First-principles data

KLa2TaO6 in R3, Sr substituting for K, 1 in 4
functional: DFT-r2SCAN
calculated largest Eg near the Fermi energy: 3.499 eV
calculated energy gap between occupied and unoccupied states: 0.454 eV

silver tetracyanoborate (AgBC4N4) in P-43m, Lu replacing Ag, 1 of 4 replaced
functional: vdW-DF2
calculated largest Eg near the Fermi energy: 3.428 eV
calculated energy gap between occupied and unoccupied states: 0.277 eV

sphalerite-type cadmium(II) selenide, Te replacing Cd, x_Te = 25%
functional: DFT-PBEsol
calculated largest Eg near the Fermi energy: 0.293 eV
calculated energy gap between occupied and unoccupied states: 0.293 eV
measured: undoped CdSe (zincblende, F-43m): band gap 1.7 eV (300 K)

Cs2KIrH6 in Fm-3m
functional: RS-DDH
calculated largest Eg near the Fermi energy: 4.877 eV
calculated energy gap between occupied and unoccupied states: 4.877 eV